First-principles data

SiC in Pm-3n, no. 223, (221) surface plane by r2SCAN → specific surface energy 1.64 J m⁻²; vs measured: SiC (hexagonal, P63mc): mean surface energy = 3 J/m²